Within PBEsol+D3, orthorhombic magnesium silicon nitride ((001) in-plane biaxial strain of -0.8%) is found to have a direction-averaged hole mass m$_h$ (harmonic mean) of 1.422 m0.
ScGa$_2$Al$_3$N$_6$ [P3m1] was studied in r²SCAN, where its direction-averaged hole mass m$_h$ (harmonic mean) equals 0.748 m0, its VRH shear modulus G equals 93.64 GPa, its isotropic Young's modulus in the Voigt–Reuss–Hill (VRH) scheme equals 241.5 GPa, its c$_{11}$ equals 346.0 GPa and its c$_{12}$ equals 124.3 GPa.
Within SCAN, InGa$_2$AlO$_6$ [R3] (remark: doubtful) is found to have a direction-averaged hole mass m$_h$ (harmonic mean) of 1.754 m0.
Within PBE+D3(BJ), In$_2$SeS [P$\bar{6}$m2] is found to have a direction-averaged hole mass m$_h$ (harmonic mean) of 0.181 m0, a VRH shear modulus G of 15.49 GPa, an isotropic Young's modulus in the Voigt–Reuss–Hill (VRH) scheme of 39.56 GPa, a c$_{11}$ of 69.19 GPa and a c$_{12}$ of 23.34 GPa.
Within PBE, Zn5S3Te2 [R3m] (remark: doubtful: the gap is so narrow that the bands may be inverted) is found to have a direction-averaged hole mass m$_h$ (harmonic mean) of 0.208 m0.
Within GLLB-SC, InAlSe2 [Cm] is found to have a direction-averaged hole mass m$_h$ (harmonic mean) of 0.389 m0.
Within PBE, monoclinic HfO2 [P21/c] (remark: doubtful) is found to have a direction-averaged hole mass m$_h$ (harmonic mean) of 2.667 m0.
Within PBE, HfTiS4 [P-4m2] (remark: doubtful: the gap is so narrow that the bands may be inverted) is found to have a direction-averaged hole mass m$_h$ (harmonic mean) of 0.281 m0.